In experiments on NaBF4 (Cmcm), the formation enthalpy is -1844 kJ/mol. GGA-PBEsol gives ferruccite (NaBF4) an E_form of -3.0 eV atom⁻¹.